Computed values

Within r2SCAN+rVV10, bare NiAl(110) following bromine adsorption, 4.3 × 10¹⁴ cm⁻² Br added (0.92 nm^2 surface supercell) is found to have a number of back bonds broken in the simulation cell of 0.0.
Within BEEF-vdW on rescaled rev-vdW-DF2 geometries, substitutional Ru at the Co site 3.0 Å below the Co/Si-terminated CoSi(100) surface (remark: the same calculation in rev-vdW-DF2 missed its lab check on pure metals; the clean slab may be magnetic) is found to have an E_sub (Ru from Ru(s), Co to FM Co(s)) of 0.17 eV.
An O atom (bonded to 3 In; to 4 In without the defect; 3.43 Å from the defect) at an O vacancy (charge 0; the missing O was bonded to 1 In and 2 Ga; nearest metals Ga at 1.5 Å, In at 1.9 Å, Ga at 2.4 Å, Ga at 2.7 Å and Ga at 3.5 Å) in amorphous indium gallium oxide with an atomic In:Ga ratio of 3:1 was studied in DFT-r2SCAN (remark: such values missed their lab check; a learned potential made the glass), where its electric quadrupole coupling constant C_Q of the O-17 nucleus equals 2.99 MHz and its quadrupolar asymmetry parameter ηQ equals 0.14.
O-vacancy defect near the interface of an amorphous Al₂O₃ film on amorphous SiO₂ (0.6 Å into the amorphous Al2O3 from interface 1, total charge 0, reaction: the O vacancy + H2 → 2 H on its cations) was studied in HSE06 + transition-state theory with a kT/h prefactor (remark: one path at one site in one model; not checked against measurements), where its log10 of the ZPE-corrected forward rate constant in s⁻¹ at 125 °C equals 4.3, its log10 of the ZPE-corrected forward rate constant in s⁻¹ at 400 °C equals 8.1, its log10(k_rev/s⁻¹) with zero-point energy correction at 125 °C equals -9.2 and its log10(k_rev/s⁻¹) with zero-point energy correction at 400 °C equals 0.0.